DFT results

With harmonic transition-state theory on RPBE//rev-vdW-DF2, we obtain for the reaction Al(CH3)3Cl* → Al(CH3)2Cl* + CH3* on Al-terminated NiAl(100) a log10 of the reverse rate constant in s⁻¹ at 300 °C, per site at unit coverages of 0.0.
With HSE06, we obtain for Ti on Hf's site next to interstitial Li in monoclinic HfO2 (space group P21/c) (charge -1, spin 1, about C1 symmetry, nucleus: O with 3 Hf at 2.09 to 2.18 Å and 1 Ti at 2.19 Å, 2.19 Å from the atom with the most spin) a ¹⁷O A-tensor eigenvalue of smallest magnitude of 1.23 MHz, a ¹⁷O HFC principal value A$_{ii}$ (second largest in magnitude) of 2.06 MHz, an oxygen-17 hyperfine interaction tensor eigenvalue farthest from zero of 3.92 MHz and a core correction A$_{1c}$ to the ¹⁷O Fermi-contact hyperfine coupling of 0.20 MHz.